DFT results

With LDA, we obtain for B2 PdAl a cell volume per atom of 14 Å³ per atom.

Calculations on CaSn2 (P21/m, #11) with BEEF-vdW yield a cell volume per atom of 29 Å³ per atom.

Calculations on ordered Sn0.75Ge0.25S0.5Se1.5 (P3m1, #156) (-0.8% biaxial strain in the (0001) plane) with rVV10 yield a cell volume per atom of 25 Å³ per atom.

With N12, we obtain for ordered In0.5Ga0.5P (Cmmm, #65) (at 6 GPa) a cell volume per atom of 22 Å³ per atom.